Calculated properties

r2SCAN+rVV10 shifted to the HSE06 gap predicts that Tl2TiBr5Cl [I4mm] has a long-wavelength refractive index of 2.28, an optical permittivity ε_opt of 5.19, a refractive index at 589 nm of 2.48, a birefringence Δn at long wavelengths of 0.004, an optical anisotropy Δn (589 nm) of 0.008 and a direct absorption onset at α = 1 μm⁻¹ of 2.59 eV. r²SCAN predicts that Er2Ti3Si4 [P41212] has a minimum Si–Si interatomic distance of 2.48 angstrom, a shortest Ti–Si distance of 2.55 angstrom and a shortest Er–Si distance of 2.81 angstrom.